When Li substituting for Al in hcp Al in P63/mmc (6.25% Li) is calculated with WC, the N(E) within ~0.4 eV of E_F is 0.425 states/eV per atom. When the (001) surface of NiAu2Zn2 in C2/m (5.3 Å film) is calculated with r²SCAN, the workfunction is 4.51 eV. When an orthorhombic Cs2CaClI3(010) slab in Immm (thickness t = 12.1 Å) is calculated with SevenNet-l3i5 (machine-learned potential), the specific surface energy is 0.07 J/m². We ran LAK on the neutral Ti_Au defect in tetragonal TiPtAu in I4mm (27-atom simulation cell, with respect to the elemental phases) (remark: doubtful: it includes the strain energy of another functional's geometry) and found that its energy of formation is 0.94 eV. We ran r²SCAN on a hexagonal La3CoAl3Sn2(10-10) slab in P-62m (thickness t = 19.2 Å) and found that its specific surface energy is 0.86 J/m². When trigonal Sn4Si3Ge in P3m1 is calculated with MACE-MPA-0 (machine-learned potential), the V/N is 27.7 Å3/atom. When an isolated sheet of rhombohedral MgI2 in R-3m (2 layers thick) is calculated with LDA, the electron affinity (EA) is 3.44 eV. When cubic Ti3Cu2O in P4132 is calculated with MACE-MPA-0 (machine-learned potential), the V/N is 12.9 Å3/atom.